Calculated properties

NV⁻ center in 3C-SiC with Ge at the cap site and Sn at the back site under (+1, +0.5, 0)% strain
functional: VASP (PBE)
zero-field splitting parameter D: 1377 MHz
rhombic zero-field splitting: 125 MHz
a_iso(¹³C) at C1: 57.3 MHz
dipolar part b of the ¹³C hyperfine tensor at C1: 22.9 MHz